Simulation summary

the gas-phase dissociative ionization e⁻ + ZnEt(iPr) → ZnEt + iPr⁺ + 2 e⁻ | B2GP-PLYP-D3(BJ)//ωB97X-D3(BJ) (remark: not checked against measurements) | thermochemical threshold Eth(0 K): 9.87 eV